DFT results

at 2090 nm, r2SCAN carried to HSE06's gap by Miller's rule predicts that sodium calcium arsenide (NaCaAs) [F-43m, cubic] (wavelength: 2090) has a largest phase-matched effective d at 2090 nm of 0.00 pm/V, a phase-matched d²/n³ at 2090 nm of 0.00 pm²/V², a powder's d at 2090 nm of 1.63 pm/V and a largest d for like polarisations at 2090 nm of 2.23 pm/V.